Simulation summary

Mg_Hf in HZO (Pc, #7) (polar orthorhombic polymorph, Hf/Zr ordered in alternate (001) layers, net charge -2, local symmetry C1) was studied in PBEsol at r2SCAN's lattice, where its interatomic distance d_Mg–O from the defect Mg, averaged over 3 adjacent O atoms equals 2.112 angstrom.